First-principles data

formula, case, functional, electron affinity (EA) [eV]
AlI3, sheet, DFT (PBEsol), 3.77